crystal  case  functional  remark  result
compacted amorphous SiO₂  one CO molecule, single-cell bottleneck in a ring containing 9 silicon and 9 oxygen atoms, center-to-nearest-atom distance 2.12 Å in the pristine glass, closest approach 2.38 Å between C and O, evaluated at the transition state  r2SCAN+rVV10  the glass is a bond-switching model  harmonic wavenumber ν̃ of the highest-frequency guest mode in a rigid glass matrix 2150 1/cm; harmonic wavenumber ν̃ of the 2nd highest guest mode in a rigid glass matrix 420 1/cm; 3rd highest guest harmonic frequency in the frozen-host approximation 290 1/cm; 4th highest guest harmonic frequency in the frozen-host approximation 270 1/cm; 5th highest guest harmonic frequency in the frozen-host approximation 250 1/cm
organosilicate glass (SiCOH) with CH2 as a quarter of its bridges (modelled as Si32C16O48H32)  one HF molecule, at one cell's bottleneck, in a ring of 7 Si, 1 C and 6 O atoms, centred 2 Å from the nearest atom of the undisturbed glass, closest contact H to O 1.45 Å, at the transition state  r2SCAN+rVV10  the glass is a bond-switching model  harmonic wavenumber ν̃ of the highest-frequency guest mode in a rigid glass matrix 3270 1/cm; harmonic wavenumber ν̃ of the 2nd highest guest mode in a rigid glass matrix 940 1/cm; 3rd highest guest harmonic frequency in the frozen-host approximation 740 1/cm; 4th highest guest harmonic frequency in the frozen-host approximation 370 1/cm; 5th highest guest harmonic frequency in the frozen-host approximation 200 1/cm
hydrogenated a-C containing 36 atom % H (C₉₆H₅₄ supercell)  one CH4 molecule, static geometry at the minimum-energy site of one simulation cell, centre 2.79 Å from the closest atom of the guest-free glass, closest contact H···H = 2.20 Å  r2SCAN+rVV10  the glass is a bond-switching model  harmonic wavenumber ν̃ of the highest-frequency guest mode in a rigid glass matrix 3120 1/cm; harmonic wavenumber ν̃ of the 2nd highest guest mode in a rigid glass matrix 3110 1/cm; 3rd highest guest harmonic frequency in the frozen-host approximation 3110 1/cm; 4th highest guest harmonic frequency in the frozen-host approximation 2990 1/cm; 5th highest guest harmonic frequency in the frozen-host approximation 1540 1/cm; 6th highest guest harmonic frequency in the frozen-host approximation 1530 1/cm
PSG with a 1:8 P:Si atomic ratio (modeled as Si₃₂P₄O₇₄)  one CH4 molecule, at the transition state in one cell's bottleneck window, ringed by 7 silicon, 2 phosphorus and 9 oxygen atoms, centered 1.8 Å from the nearest atom of the unperturbed matrix, closest approach 2.02 Å between hydrogen and oxygen  r2SCAN+rVV10  the glass is a bond-switching model  harmonic wavenumber ν̃ of the highest-frequency guest mode in a rigid glass matrix 3350 1/cm; harmonic wavenumber ν̃ of the 2nd highest guest mode in a rigid glass matrix 3220 1/cm; 3rd highest guest harmonic frequency in the frozen-host approximation 3190 1/cm; 4th highest guest harmonic frequency in the frozen-host approximation 3080 1/cm; 5th highest guest harmonic frequency in the frozen-host approximation 1620 1/cm; 6th highest guest harmonic frequency in the frozen-host approximation 1550 1/cm